With WC, we obtain for In substituting for Sn in Zr5ZnSn3 (P63/mcm) (1 in 12) a DOS near EF (about ±0.4 eV) of 0.764 states/eV per atom. Calculations on Te-site I (ITe) in Th3P4-type La3Te4 (substituted fraction x = 1/16) with optPBE-vdW (remark: doubtful: it includes the strain energy of another functional's geometry) yield a substitution energy E_sub of 0.5 eV.